crystal  case  theory  remark  result
amorphous Al2O3 on amorphous InGaZn4O7  Zn on Al's site (charge -1; 5.2 Å into the amorphous Al2O3 from the interface; nearest its centre are Zn at 0.0 Å, O at 1.9 Å and O at 1.9 Å) in a stack  PBEsol on HSE06 geometries  atoms' shifts narrowly missed their lab check; one small model of the interface  initial-state contribution to the defect-induced Al 2p binding-energy shift ΔEB of an individual atom 3.2 Å from the defect center (algebraically lower of 2 distinct shifts at that distance) -0.58 eV; initial-state ΔBE(Al 2p) due to the defect (single atom, higher ΔBE of 2 site types 3.2 Å from defect center) -0.49 eV; defect-induced initial-state O 1s core-level shift for one atom 3.3 Å from the defect center -0.35 eV; defect-induced initial-state O 1s core-level shift for one atom 3.4 Å from the defect center -0.30 eV; defect-induced initial-state Al 2p core-level shift for one atom 3.4 Å from the defect center -0.32 eV; defect-induced initial-state Al 2p core-level shift for one atom 3.5 Å from the defect center -0.32 eV
amorphous ZrO2 on amorphous Al2O3  O vacancy (charge +2; 3.0 Å into the amorphous Al2O3 from the interface; nearest its centre are O at 1.7 Å, Al at 2.1 Å and Al at 2.3 Å) in a stack  PBEsol on HSE06 geometries  atoms' shifts narrowly missed their lab check; one small model of the interface; includes a wider rearrangement of the stack  defect-induced initial-state Al 2p core-level shift for one atom 2.9 Å from the defect center 0.47 eV; defect-induced initial-state O 1s core-level shift for one atom 3.0 Å from the defect center 0.92 eV; defect-induced initial-state O 1s core-level shift for one atom 3.3 Å from the defect center 0.13 eV; initial-state contribution to the defect-induced Al 2p binding-energy shift ΔEB of an individual atom 3.4 Å from the defect center (algebraically lower of 2 distinct shifts at that distance) 0.19 eV; initial-state ΔBE(Al 2p) due to the defect (single atom, higher ΔBE of 2 site types 3.4 Å from defect center) 0.31 eV